First-principles data

When chalcostibite CuSbS2 [Pnma] is calculated with r2SCAN+rVV10, the quadrupole coupling size (Sb) is 321 MHz and the highest NQR line (Sb) is 96.1 MHz.